DFT results

Formula  Space group  System  Method  Remark  Result
InAu4  Imma, No. 74  -  PBEsol+SOC  -  N(E) within ~0.2 eV of EF 0.320 states/eV per atom
BiNdLaO2  P4/mmm, No. 123  -  DFT-PBEsol  -  N(E) within ~0.2 eV of EF 1.547 states/eV per atom; spin polarization near the Fermi level 90.35 %; highest spin magnetic moment among all atomic sites 2.900 μ_B
ReSnS4  C2/m, No. 12  under 4 GPa  r2SCAN+rVV10  -  N(E) within ~0.2 eV of EF 0.465 states/eV per atom; spin polarization near the Fermi level 12.42 %
Al2Cd3Sr  P6/mmm, No. 191  in the unit cell of SrAg3Al2  r2SCAN+SOC  -  N(E) within ~0.2 eV of EF 0.280 states/eV per atom
CuRuMg2  P4/mmm, No. 123  biaxially strained by +1% in the (110) plane  SCAN  -  N(E) within ~0.2 eV of EF 0.445 states/eV per atom; average band velocity magnitude at EF 4.712 10⁵ m/s
Al2W5C3  R-3m, No. 166  under 15 GPa  OFR2  -  N(E) within ~0.2 eV of EF 0.631 states/eV per atom
A15 V3Pd  Pm-3n  -  optB86b-vdW  -  N(E) within ~0.2 eV of EF 1.640 states/eV per atom
Ti2V2C3  C2/m  -1.5% biaxial strain in the (001) plane  DFT (r2SCAN)  -  N(E) within ~0.2 eV of EF 0.391 states/eV per atom; energy relative to the unstrained structure 7.669 meV per atom; mean in-plane normal stress in the tension-positive convention -7.549 GPa
Ga2Ti5HfO2  Amm2, No. 38  -  LAK  -  N(E) within ~0.2 eV of EF 0.586 states/eV per atom
Zr6WSb2  P-62m  -  hybrid DFT (HSE06)  -  N(E) within ~0.2 eV of EF 0.544 states/eV per atom
Cr2B3  Cmcm, No. 63  -  optB86b-vdW  -  N(E) within ~0.2 eV of EF 0.673 states/eV per atom
PtRh2Mg6  P-3m1, No. 164  -  DFT (LDA)  -  N(E) within ~0.2 eV of EF 0.300 states/eV per atom
Al4Mn3  Immm, No. 71  -  DFT (r2SCAN)  -  N(E) within ~0.2 eV of EF 0.400 states/eV per atom; spin polarization near the Fermi level -30.44 %; highest spin magnetic moment among all atomic sites 3.289 μ_B
ZrRuCoAl  F-43m  -  r2SCAN-L  -  N(E) within ~0.2 eV of EF 0.113 states/eV per atom
ZnLiGe  P63/mmc, No. 194  -  hybrid DFT (HSE06)  -  N(E) within ~0.2 eV of EF 0.269 states/eV per atom
MnNb2Zr  P4/mmm, No. 123  uniaxial [110] strain of +4.5%  DFT-PBEsol  -  N(E) within ~0.2 eV of EF 0.936 states/eV per atom; average band velocity magnitude at EF 3.695 10⁵ m/s; energy relative to the unstrained structure 5.142 meV per atom; uniaxial stress (tension positive) 2.917 GPa
MnFe6Ge  P-6m2  +2.4% uniaxial strain along [11-20]  DFT (r2SCAN)  doubtful: the cells may differ in a second way, such as a distortion that only some of them made, so their differences needn't come from the stated change  N(E) within ~0.2 eV of EF 0.611 states/eV per atom
GaTi3C  Pm-3m, No. 221  biaxially strained by +3% in the (001) plane  DFT-PBEsol  -  N(E) within ~0.2 eV of EF 0.699 states/eV per atom; energy relative to the unstrained structure 29.04 meV per atom; mean in-plane normal stress in the tension-positive convention 10.35 GPa
V5Te2  I4/mmm, No. 139  in the unit cell of Ta5Te2  r2SCAN+D3(BJ)  -  N(E) within ~0.2 eV of EF 1.043 states/eV per atom
SrMgGe4  P6/mmm  -  rSCAN  doubtful  N(E) within ~0.2 eV of EF 0.347 states/eV per atom
Al3Co3Si  R-3m, No. 166  -  hybrid DFT (HSE06)  -  N(E) within ~0.2 eV of EF 0.240 states/eV per atom; spin polarization near the Fermi level 20.50 %; isotropic shear modulus μ (Hill approximation) 98.59 GPa; Young's modulus E in the Hill approximation 248.1 GPa; elastic stiffness coefficient c11 319.9 GPa; elastic stiffness coefficient c12 114.8 GPa
Au4BaSb2  R-3m, No. 166  -  BEEF-vdW  -  N(E) within ~0.2 eV of EF 0.242 states/eV per atom
CdTi4SiC2  P-6m2, No. 187  -  DFT (r2SCAN)  -  N(E) within ~0.2 eV of EF 0.398 states/eV per atom; isotropic shear modulus μ (Hill approximation) 96.50 GPa; Young's modulus E in the Hill approximation 236.8 GPa; elastic stiffness coefficient c11 298.1 GPa; elastic stiffness coefficient c12 78.24 GPa; elastic stiffness coefficient c13 69.10 GPa
PtCo4Nb  F-43m, No. 216  +3% biaxial strain in (001), no Poisson relaxation  DFT-PBEsol  -  N(E) within ~0.2 eV of EF 1.666 states/eV per atom; spin polarization near the Fermi level -70.59 %; highest spin magnetic moment among all atomic sites 1.376 μ_B; MAE (positive for easy axis) 0.061 meV per atom; MAE per unit volume (positive for easy-axis anisotropy) 0.763 MJ/m³; atomic orbital magnetic moment (most magnetic element) 0.065 μ_B
NiCoTa  Cmcm, No. 63  -  DFT (LDA)  -  N(E) within ~0.2 eV of EF 0.744 states/eV per atom
NiCoP  P4/nmm, No. 129  +3% biaxial strain in (100), no Poisson relaxation  OFR2  doubtful: the average over energy may be far from the value at the Fermi level itself, and can even change the other way  N(E) within ~0.2 eV of EF 0.229 states/eV per atom
FePd7  Fm-3m  +0.75% biaxial strain in the (110) plane  DFT-PBEsol  -  N(E) within ~0.2 eV of EF 1.334 states/eV per atom; spin polarization near the Fermi level -32.75 %; highest spin magnetic moment among all atomic sites 3.306 μ_B; MAE (positive for easy axis) 0.001 meV per atom; MAE per unit volume (positive for easy-axis anisotropy) 0.012 MJ/m³; atomic orbital magnetic moment (most magnetic element) 0.078 μ_B
PtPd4Se  C2/m, No. 12  in the unit cell of Pd4PtTe  DFT-PBEsol  -  N(E) within ~0.2 eV of EF 1.190 states/eV per atom
PdFe4Hf  F-43m, No. 216  -  DFT-PBEsol  -  N(E) within ~0.2 eV of EF 0.990 states/eV per atom; spin polarization near the Fermi level -20.90 %; isotropic shear modulus μ (Hill approximation) 99.94 GPa; Young's modulus E in the Hill approximation 254.1 GPa; elastic stiffness coefficient c11 294.0 GPa; elastic stiffness coefficient c12 130.8 GPa
Cd3BN3  P4/mmm, No. 123  -  WC  -  N(E) within ~0.2 eV of EF 0.083 states/eV per atom; isotropic shear modulus μ (Hill approximation) 34.93 GPa; Young's modulus E in the Hill approximation 95.61 GPa; elastic stiffness coefficient c11 210.1 GPa; elastic stiffness coefficient c12 96.07 GPa; elastic stiffness coefficient c13 75.69 GPa
Ga2In6N  Fm-3m, No. 225  -  DFT (LDA)  doubtful  N(E) within ~0.2 eV of EF 0.315 states/eV per atom
AlNiMg2  P63/mmc, No. 194  -  hybrid DFT (HSE06)  -  N(E) within ~0.2 eV of EF 0.261 states/eV per atom